cadmium tin oxide (Cd$_{4}$SnO$_{5}$) (I4) / hybrid DFT (HSE06) / calculated energy gap: 1.79 eV
potassium magnesium iodide (K$_{2}$MgI$_{4}$) (Cmmm) / DFT (r2SCAN) / bulk modulus B$_{0}$: 11 GPa
NiGaSi2O6 (R3), R3 order with 50% unlike pairs / MACE-MPA-0 (machine-learned potential) / average volume per atom: 10.8 Å³/atom
Mn-Pt-Ni compound MnPt$_{6}$Ni$_{5}$ (Immm) / N12 (remark: doubtful: it includes the strain energy of another functional's geometry) / ΔE$_{f}$: -0.14 eV per atom
C$_{3}$LuNY$_{7}$ (R3m), at 1.5 GPa / BEEF-vdW / electronic DOS in a window of about ±0.4 eV centered on the Fermi energy: 0.762 states/eV per atom
Pt-Au compound PtAu (R$\bar{3}$m) / DFT (r2SCAN) / electronic DOS in a window of about ±0.2 eV centered on the Fermi energy: 0.539 states/eV per atom / mean Fermi velocity ⟨v$_{F}$⟩: 6.948 10⁵ m/s
Sc2TiInO6 (R3), at 6 GPa / DFT (r2SCAN) / electronic DOS in a window of about ±0.2 eV centered on the Fermi energy: 0.345 states/eV per atom / spin polarisation of the electronic states near the Fermi level: 100 % / maximum atom-resolved spin moment: 0.777 Bohr magnetons
Ca-Mg-Co compound CaMgCo$_{4}$ (F$\bar{4}$3m), +1.5% uniaxial strain along [001] / r²SCAN+rVV10 / net magnetic moment μ: 0.99 μB per atom
Lu-Hg-Sn compound LuHgSn$_{2}$ (P4/nmm), on the lattice of LuGaSn2 / HISS+SOC / calculated energy gap: 0.00 eV
NbRu5CoAl5 (I-4m2), at 6 GPa / HSE12s / average volume per atom: 12.8 Å³/atom
ordered Cs$_{2}$AgP$_{0.5}$As$_{0.5}$ (Amm2) / DFT (PBEsol) / calculated min. direct gap: 0.917 eV
As$_{2}$CuGa$_{3}$Se$_{2}$ (P$\bar{4}$m2) / rev-vdW-DF2 / average volume per atom: 22.8 Å³/atom